First-principles data

rSCAN run on InCu2Sb [No. 123] finished: calculated bandgap energy = 0.00 eV
r2SCAN run on Ba2RuZnO6 [No. 225] (remark: not the ground state) finished: mean atomic volume = 13.1 Å³/atom